Simulation summary

Crystal; Space group; Case; experiment; Theory; Remark; Result
CuPtW; No. 129; neutral missing Pt atom (v_Pt), 54 atoms per supercell; -; r2SCAN meta-GGA; -; "avg. 1NN radial relaxation around the defect (+ outward, − inward) -0.056 Å; maximum atomic displacement in the host lattice 0.064 Å"
Rb2K4AsBi; No. 38; -; -; r2SCANh; -; calculated band gap 0.57 eV
Pt2HfS3Se3; No. 8; -; -; rVV10; without LO-TO splitting; ω_max(Γ) 320 1/cm
(001) Pt3Rh2 surface; No. 139; film thickness 9.7 Å; -; DFT (PBEsol); -; D(E) averaged from about 0.2 eV below to about 0.2 eV above EF 1.839 states/eV per atom
(100) Sc3SiN surface; No. 127; film thickness 9.1 Å; -; r2SCAN meta-GGA; -; surface energy γ 1.46 J/m2
InCsBr3; No. 139; -; -; DFT (PBEsol); -; "calculated largest eigenvalue gap in the neighborhood of the Fermi level 0.412 eV; calculated HOMO-LUMO gap 0.412 eV"
germanium carbide; No. 136; -; -; r2SCAN meta-GGA; -; "density ρ 5.611 g/cc; average nearest-neighbor distance ⟨dNN⟩ 1.953 Å; lattice constant a 5.575 Å; c 3.224 Å; mean nearest-neighbour (NN) distance of germanium for a coordination number of 4 1.980 Å"
(001) NiScMg surface; No. 63; film thickness 7.5 Å; -; DFT (PBEsol); -; D(E) averaged from about 0.2 eV below to about 0.2 eV above EF 0.918 states/eV per atom
ZrGe; Pnma; (001) surface, 8.1 Å film; bulk ZrGe (Pnma): band gap = 0 eV (metallic, no gap); HSE06 hybrid DFT; -; calculated band gap 0.00 eV
LaTa2Fe3; P4/mmm; (110) surface, 6.4 Å film; -; HISS; doubtful: it includes the strain energy of another functional's geometry; surface energy γ 0.23 J/m2
NaCl-type cadmium sulfide; -; vanadium substitutional on Cd, 12.5% V doping; -; PBEsol+U; -; "net spin magnetic moment per cell 2.938 μB; max. atomic spin moment ms 2.651 μB"
cubic SRO; No. 221; -; SrRuO3 (perovskite, Pnma): ordered moment = 1.4 μB (for Ru, neutron diffraction); DFT (PBEsol); -; "D(E) averaged from about 0.4 eV below to about 0.4 eV above EF 0.621 states/eV per atom; spin polarisation near the Fermi level 2.76 %; max. atomic spin moment ms 0.822 μB"